formula  system  theory  remark  result
Ru(0001), with a quarter layer of O in hcp hollows (2×2)  reaction SiMe3(NMe2) → C5H14NSi* + H* (by C-H scission, on the surface's metal atoms; SiMe3(NMe2) = (dimethylamino)trimethylsilane), 1.01 nm² cell  optB88-vdW//r2SCAN+rVV10  not checked against measurements  ΔE, separated reactants → adsorbed products -0.74 eV
gas-phase electron-impact dissociative ionization e + GeHI → GeH⁺ + I + 2e  -  B2GP-PLYP-D3(BJ)//ωB97X-D3(BJ)  not checked against measurements  E$_{th}$ (thermochemical, 0 K) 10.56 eV